DFT results

GGA-PBEsol gives PbSrZr2O6 (space group Amm2) (on the lattice of BaSrZr2O6) (remark: doubtful) an electron effective mass m* of 0.90 m₀. DFT-LDA gives MnHfF6 (space group Fm-3m, No. 225) (remark: doubtful: it includes the strain energy of another functional's geometry) a heat of formation of -3.41 eV/atom.